First-principles data

At the rev-vdW-DF2 level, dissociation of adsorbed Si2Cl6 into 2 adsorbed SiCl3 on the Si-terminated TaSi2(10-12) surface precovered with 11.8 Si per nm² (slab cell with a surface area of 1.53 nm²) shows a breaking Si–Si bond length in the transition state of 3.71 Å, an abs(ν_imag) at the TS, rigid slab of 51 1/cm, a Q_ads^TS (Bader, net) of -0.71 e and a change in forward activation energy on including zero-point energy of -0.05 eV.